Rh (No. 225), random substitution of rhodium by iodine, defect-to-lattice-site ratio 2.9:100 / PBEsol / shortest I–I distance: 3.13 Å / shortest I–Rh distance: 2.55 Å / shortest Rh–Rh distance: 2.60 Å